With HSE06//r2SCAN+rVV10, we obtain for the removal of one surface atom as SiBr4(g) on Si(111), H-capped at every top Si atom, with Br in place of 7.8 H per nm² (1.15 nm² cell) (remark: not checked against measurements; an upper bound) a minimum removal energy over the sites sampled, any ligands coming from the surface of 5.98 eV.
Calculations on the removal of one surface atom as SiCl4(g) on Cl/β-Si3N4(10-10) (6.0 adatoms per nm² on the initially bare surface) (1.32 nm² cell) with r2SCAN+rVV10 (remark: not checked against measurements; a rebuilt layer, which a real surface needn't reach; an upper bound) yield a minimum removal energy over the sites sampled, any ligands coming from the surface of 6.06 eV.